Crystal & Symmetry & Method & Result \\
\hline
Hf$_5$Sn$_4$ & #193 & r²SCAN & imaginary part of the interband dielectric function at 0.5 eV 40; imaginary part of the interband dielectric function at 0.75 eV 29; imaginary part of the interband dielectric function at 1 eV 29; imaginary part of the interband dielectric function at 1.25 eV 24; imaginary part of the interband dielectric function at 1.5 eV 20; imaginary part of the interband dielectric function at 2 eV 20 \\
La$_2$Pt$_2$Ga & #15 & r²SCAN & N(E$_F$) including spin-orbit coupling 0.63 per eV per atom \\
Ca5Ga2P6 & Pbam & r²SCAN & electron DOS effective mass 0.77 m0; conduction band effective density of states N$_c$ at room temperature 1.7e+19 per cm³; E$_{CB2}$ − E$_{CB1}$ 0.00 eV; hole eff. mass 0.60 m0; hole density-of-states effective mass 2.4 m0; effective valence band density of states (300 K) 9.1e+19 per cm³ \\
Ti$_6$GaN & #148 & r²SCAN & volume per atom 15.2 Å³/atom \\
Cd3(C4O4)2(OH)2 & C2/m & r2SCAN+rVV10 & E$_f$ -0.83 eV/atom \\
Y3CrPd12 & P4/mmm & r²SCAN & d$_{NN}$(Cr–Pd) 2.75 Å; d$_{NN}$(Pd–Pd) 2.75 Å; d$_{NN}$(Y–Pd) 2.87 Å \\
Cs3Ag3Ta2S8 & C2 & r2SCAN+rVV10 & ratio of bulk modulus to shear modulus 1.83; v$_l$ 2.51 km/s; transverse speed of sound 1.41 km/s; average sound velocity 1.57 km/s; Debye temperature 151 K; κ$_L$,min 0.31 W/mK \\
Y4Au9Al13 & P-6m2 & r²SCAN & CIELAB lightness L* 76; a* coordinate in CIELAB color space 3; colour coordinate b* -2; C* (CIELAB color) 3 \\
Ca4Cu3Al & Pmm2 & r²SCAN & mean Ca Bader volume 16.6 Å3; mean Cu Bader volume 33.2 Å3; mean Al Bader volume 32.8 Å3 \\
NbVFe2 & P4/mmm & r²SCAN & density of states at the Fermi energy 0.74 per eV per atom \\
Ag$_4$IBr$_3$ & #121 & r2SCAN + SOC & VB split-off energy 0.27 eV; VB spin splitting 0.00 meV; VB spin-splitting coefficient α 0.10 eV Å; CB spin splitting 0.00 meV \\
C14 MoBe2 & P63/mmc & r²SCAN & elastic constant C$_{11}$ 426 GPa; elastic constant C$_{12}$ 90.9 GPa; elastic constant C$_{13}$ 101 GPa; elastic constant C$_{33}$ 415 GPa; elastic constant C$_{44}$ 161 GPa \\